Simulation summary

Formula  Symmetry  Case  Theory  Remark  Highest zone-center phonon frequency [cm⁻¹]
BeZn4S4Te  R3m  -  PET-OMAD-S (machine-learned potential)  without LO-TO splitting  578
LiYCl4  C2/m, No. 12  -  rVV10  without LO-TO splitting  301
Ge3Si5  R3m, No. 160  -0.8% [0001] uniaxial strain  DFT (r2SCAN)  without LO-TO splitting  497
CaZrPd2  P4/mmm, No. 123  -  PET-OMat-S (machine-learned potential)  without LO-TO splitting  193
CsCl-type PdCu  -  at p = 12 GPa  PET-OMAD-S (machine-learned potential)  without LO-TO splitting  254
LuGaO3  R-3c, No. 167  -  DFT-PBEsol  without LO-TO splitting  706
TiRh3  Pm-3m  +1.5% uniaxial strain along [111]  DFT-PBEsol  without LO-TO splitting  229
Ta4W  R-3m, No. 166  -1.5% [11-20] uniaxial strain  hybrid DFT (HSE06)  without LO-TO splitting  177